Calculated properties

crystal & symmetry & system & functional & remark & result \\
\hline
rhombohedral LaAlO3 & R-3c & Pd on Al's site & r2SCAN with HSE06 band edges & less sure for a partly filled d or f shell; r2SCAN misplaces the host's 4f levels; the host's gap may be too narrow & (+/0) charge transition level above the VBM 2.86 eV; (+/0) charge transition level below the CBM 2.46 eV; (0/-) charge transition level above the VBM 3.16 eV; (0/-) charge transition level below the CBM 2.16 eV; (-/3-) charge transition level above the VBM 4.23 eV; (-/3-) charge transition level below the CBM 1.09 eV \\
pristine RuAl (110) facet & - & C atom (bonded to H, 2 C and Ru, and to Ru of the surface) of intact adsorbed (2,4-dimethylpentadienyl)(ethylcyclopentadienyl)ruthenium, coverage 1.00 per nm² & RPBE ΔSCF on r2SCAN+rVV10 geometries & not checked against measurements; partly dissociated, with a bond stretched by over 18% & core-level C 1s binding-energy shift (relative to C bonded to H, 2 C and Ru in gaseous Ru(EtCp)(dmpd), 1.42, 1.43 and 2.20 Å from its heavy neighbours, after adding the adsorbate-free surface's work function) -0.32 eV \\
bare θ-TaN(0001), ending in Ta & - & surface Ta atom (bonded to H and 3 N; level with the adsorbate-free surface's top heavy atom; one of 2 alike) beside reacted SiMe3(NMe2) (split into C4H12NSi (on Ta), CH2 (on Ta) and H (on Ta)), coverage 1.12 per nm² & r2SCAN on r2SCAN+rVV10 geometries & the surface is metastable, as it has a lower form; other products may be lower & Q$_{Bader}$ of Ta (ground state) 0.96 e; Q$_{Bader}$ of Ta (final state, incl. core-hole charge) 0.29 e; highest minus lowest initial-state Ta 4f7/2 core-level shift (CLS) among like atoms 0.19 eV \\
4H-SiC & #186 & Si antisite on the C site complexed with a Ti-for-Si substitution, 4H polytype, charge -1, spin 1/2, on the quasi-cubic site of C and the quasi-cubic site of Si, about Cs symmetry, nucleus: C with 4 Si at 1.92 to 1.97 Å and 1 Ti at 2.36 Å, 2.36 Å from the atom with the most spin & PBEsol on HSE06 geometries & - & isotropic HFCC for ¹³C -5.46 MHz; axial component b of the carbon-13 hyperfine tensor (A∥ = a + 2b) 2.33 MHz; spin-up minus spin-down electron count in the atom's Voronoi cell 0.038 electrons \\
GeO$_2$ glass & - & reaction Ge-O + CH3OH → Ge-OCH3 + H-O of one molecule with one Ge-O bond, at one 1.74 Å bond picked as typical, with the attacked Ge bonded to 4 O, and the leaving O to 2 Ge at an angle of 126° to the bond & PBE0-D3(BJ) on r2SCAN+rVV10 geometries & not checked against measurements; a learned potential made the glass; other bonds change too & encounter complex energy relative to the infinitely separated molecule and glass -0.42 eV \\
organosilicate glass (SiCOH) with 25% of its bridges as Si-CH$_2$-Si (Si$_{32}$C$_{16}$O$_{48}$H$_{32}$ model) & - & reaction Si-C + H2S → Si-SH + H-C of one molecule with one Si-C bond, at one 1.84 Å bond picked as typical, with the attacked Si bonded to 3 O and 1 C, and the leaving C to 2 H and 2 Si at angles of 110°, 110° and 110° to the bond & r2SCAN+rVV10 & this method missed its lab check on reaction energies; the glass is a bond-switching model & reaction free energy ΔG (T = 25 °C, p = 1 bar for each gas) 1.32 eV; reaction free energy ΔG (T = 400 °C, p = 1 bar for each gas) 1.89 eV; reaction free energy ΔG (T = 900 °C, p = 1 bar for each gas) 2.61 eV \\
Ga$_2$O$_3$ in the amorphous phase & - & O atom (bonded to 3 Ga; 2.88 Å from the defect) (the lower in coupling of 2 such) at an O vacancy holding one H (charge -1; as H on metal; the missing O was bonded to 3 Ga; nearest metals Ga at 1.6 Å, Ga at 1.9 Å, Ga at 2.1 Å, Ga at 3.2 Å and Ga at 3.4 Å) & r²SCAN & such values missed their lab check; a learned potential made the glass; metals trap two of the electrons & oxygen-17 quadrupolar coupling C_Q 5.50 MHz; asymmetry parameter η of the electric field gradient tensor 0.21 \\
GaAs & - & O-for-As substitution complexed with interstitial H, charge +1, spin 1/2, about Cs symmetry, nucleus: As with 4 Ga at 2.45 to 2.46 Å, 2.45 Å from the atom with the most spin & r2SCAN on HSE06 geometries & this charge is never the stable one; the isotropic part lacks core polarization; in a test radical the isotropic part was over 25% off the all-electron value & ⁷⁵As isotropic hyperfine coupling constant a$_{iso}$ 55.5 MHz; ⁷⁵As anisotropic hyperfine constant b (A∥ = a + 2b) 14.3 MHz \\
Hf_Zn-doped MgZnO$_2$ (Pmc2_1, 3.12% of Zn sites, 6.6×10^20 cm^-3) & - & ordered alloy, periodic array of neutral dopants, at the undoped r2SCAN lattice, no spin-orbit coupling & r²SCAN & not checked against measurements; one dopant per cell can't show mixed charge states & no. of free carriers per dopant (host conduction or valence band) 0.00 \\
prereaction complex for gas-phase formation of BCl$_2$SCH$_3$ and HCl from BCl$_3$ and CH$_3$SH by protonolysis & - & singlet & ωB97M-V//ωB97X-D3(BJ) & not checked against measurements & enthalpy change from the free reactants at 298 K -32.7 kJ/mol \\
Ga-Zn-O in the amorphous phase (Ga:Zn at. ratio 2:1) & - & O atom (bonded to 3 Ga; to 3 Ga and 1 Zn without the defect; 3.05 Å from the defect) at an O vacancy holding one H (charge -1; as H on metal; the missing O was bonded to 2 Ga and 1 Zn; nearest metals Ga at 1.7 Å, Zn at 2.0 Å, Ga at 2.5 Å, Zn at 3.0 Å and Ga at 3.1 Å) & r²SCAN & not checked against measurements; a learned potential made the glass; metals trap two of the electrons; without the cell's charged background, about 0.2 eV higher per unit of positive charge; with the core hole its sign may differ & initial-state contribution to the O 1s binding energy shift from the average over O atoms in the defect-free film -0.04 eV; initial-state chemical shift of the O 1s XPS binding energy from the same atom's defect-free value -0.29 eV \\
AlN & - & Ca-for-Al substitution complexed with a Li-for-Al substitution, charge -2, spin 1/2, about Cs symmetry, nucleus: Al with 4 N at 1.88 to 1.91 Å, 3.21 Å from the atom with the most spin & PBEsol on HSE06 geometries & - & quadrupole coupling constant C$_Q$(²⁷Al) 2.40 MHz; spin-up minus spin-down electron count in the atom's Voronoi cell -0.001 electrons \\
a free-standing (110) film of 6 cation layers cut from tetragonal (P42/nmc) HfO2 & - & indexed on a 3.6 × 3.6 × 5.2 Å cell, with 2 NH3 taken up on each face per 26 Å² cell & HSE06 on r2SCAN+rVV10 geometries & not checked against measurements; it may have no barrier to the lower form; only metastable & E$_{surf}$ (mean of both faces, relative to the crystal and free NH3 at 0 K) 1.1 J/m^2; energy with respect to the bulk monoclinic (P21/c) phase and isolated NH$_3$ at 0 K 441.9 meV per cation \\
amorphous InGaZnO4 with 6.9 OH per nm² & - & band of the symmetric N-C stretch of CH2 bonded to C and N (mixed with the C-C stretch of CH3 bonded to C; rock of CH3 bonded to C; the higher in wavenumber of 2 such; one mode per cell) at the reacting site before the step O-H* + O-SiH2(NEt2)* → (O)2SiH2* + HNEt2 (earlier: SiH2(NEt2)2 binds at O-H and loses NEt2 as HNEt2), 1.2 nm² cell & rev-vdW-DF2 & one small patch, and a learned potential made the glass & mean length of the bonds involved in the stretch 1.478 Å \\
bare Rh(111) & - & ordered monolayer of the phosphonic acid C12H27O3P (R-PO(OH)2 → RPO3H* + ½ H2, R = dodecyl), 4.6 molecules per nm², 2 per cell & rev-vdW-DF2 & this kind of calculation missed its lab check; such changes were mostly too negative & Φ$_{coated}$ − Φ$_{uncoated}$ -1.55 eV \\
isolated slab with 6 metal-atom layers built from bulk ferroelectric Pca21 HfO$_2$ in the (111) orientation & - & polar axis c, 1×2 cell, with 2 × (OH⁻ added on the positive face and H⁺ added on the negative face), doped with 1 Si for Hf per 90 Å² cell, dopants in the middle layers & r2SCAN+rVV10 & not checked against measurements; sensitive to the arrangement of H; its sign can depend on which middle layer the dopants took & doping-induced change in the vacuum level difference (positive polar surface minus negative polar surface) -0.11 eV \\